Simulation summary

DFT (r2SCAN) run on 4H-carborundum (space group P6₃mc), carbon-site sodium, 4H, hexagonal C site, q=+2, 1 unpaired e⁻, Na displaced into a vacancy–interstitial pair-like geometry finished: on-site force constant of Na (softest direction) = 3.6 eV/Å², on-site force constant of Na (intermediate direction) = 10.3 eV/Å², on-site force constant of Na (stiffest direction) = 15.7 eV/Å²
HSE06-D3(BJ) on r2SCAN+rVV10 geometries run on intermediate structure of antiparallel bilayer CdBr₂ halfway between its AbC-AcB and AbC-BaC states, anion positions in capital letters, lowest atomic plane first (remark: not checked against measurements; sensitive to the layer spacing, which this method didn't relax) finished: energy relative to AbC AcB stacking = 17.21 meV per unit cell
DFT (r2SCAN) run on amorphous phase of In-Ga-Zn-O with 1:4:1 cation stoichiometry, Ga atom (bonded to 5 O; 3.66 Å from the defect) at interstitial H (charge +1; as a hydroxyl; nearest metals Ga at 2.4 Å, Ga at 2.4 Å, Ga at 2.8 Å, Zn at 3.0 Å and Ga at 3.1 Å) (remark: not checked against measurements; a learned potential made the glass; without the cell's charged background, about 0.2 eV higher per unit of positive charge; with the core hole its sign may differ) finished: initial-state Ga 1s binding-energy shift (relative to its element's mean in the defect-free film) = -0.46 eV, initial-state Ga 1s binding-energy shift (relative to the same atom without the defect) = 0.06 eV
rev-vdW-DF2//r2SCAN+rVV10 run on β-PbF2(111), reaction Pb* + 2 F* + 2 CH4(g) → Pb vacancy + Pb(CH3)2(g) + 2 HF(g) at a top Pb atom (originally bonded to 7 F), 1.35 nm² cell (remark: r2SCAN+rVV10 missed its lab check on which materials etch; may include a rearrangement of the surface; the vacancy's form may be peculiar to r2SCAN+rVV10) finished: overall reaction energy per atom removed = 6.38 eV